Computed values

## AgGaS₂ (AGS) (Pmn2₁)
r²SCAN results
mh* along a: 0.38 mₑ
effective mass of holes in the c direction: 1.9 mₑ
hole effective mass along b: 2.8 mₑ

## C₈H₁₃N₃O₅ (P2₁)
r2SCAN+rVV10 results
hole effective mass along b: 6.6 mₑ
m* of holes at 5° from the normal to (100): 31 mₑ

## α-MnCl₂·4H₂O
r2SCAN+U+rVV10 results
hole effective mass along b: 45 mₑ

## Cd₃MgRbSb₃ (Pmm2)
r2SCAN+rVV10 results
hole effective mass along b: 0.61 mₑ
effective mass of holes in the c direction: 0.77 mₑ
mh* along a: 1.0 mₑ

## CsF₆K₂Sb (R3)
r²SCAN results
hole eff. mass (ab plane): 24 mₑ
effective mass of holes in the c direction: 12 mₑ

## CsH2Br3 (C2/c)
r2SCAN+rVV10 results
hole effective mass at 8° from the normal to the ab plane: 1.8 mₑ
effective mass of holes at 8° to the a-axis: 3.9 mₑ
hole effective mass along b: 5.5 mₑ

## nalipoite (Li₂NaO₄P)
r²SCAN results
mh* along a: 4.5 mₑ
hole effective mass along b: 5.0 mₑ
effective mass of holes in the c direction: 11 mₑ

## MgMnO₂ (Pmmn)
r2SCAN+U results
mh* along a: 2.1 mₑ
hole effective mass along b: 2.4 mₑ
effective mass of holes in the c direction: 3.1 mₑ